Computed values

paired Sc_Al and O_N substituents at the 180° DW on (213̄0) in wz-AlN (IDB* model, kink interval 2½ cells, step mechanism: kink motion, charge: +1, sites: (0.333, 0.667, 0) and (-0.333, 0.333, 0) in nonpolar parent cell coordinates, wall area per defect: 82 Å²) was studied in r2SCAN+rVV10 (remark: not checked against measurements), where its barrier for the same area of wall without the defect equals 1.025 eV. N-for-O substitution at the (100)-plane 180° ferroelectric domain wall in o-phase (Pca2_1) HfO₂ (tetragonal motif maintained across the boundary, polar layers not offset, defect with charge -1 at (0.25, 0.25, 0.25) in the paraelectric parent cell, O site in 4-fold coordination, 51 Å² of boundary per defect, boundary motion via O ions shifting inside their own cation tetrahedra) was studied in LDA on r2SCAN+rVV10 geometries (remark: not checked against measurements; depends on the cell's width), where its barrier for the same area of wall without the defect equals 0.316 eV.